Simulation summary

Fe on Mo's site beside an adatom of H in free-standing monolayer 2H-MoS2 was studied in HSE06, where its most stable charge with Fermi level in mid gap equals 0.00 e, its highest stable charge equals 1 e and its lowest stable charge equals -1 e.
Ir substitutional at the W site of freestanding single-layer 2H-WSe2 was studied in HSE06, where its most stable charge with Fermi level in mid gap equals 0.00 e, its highest stable charge equals 1 e and its lowest stable charge equals -1 e.